Task: estimate the DFT-PBE result for GaAlAsSb [No. 160].
Answer: elastic Debye temperature 301.7 K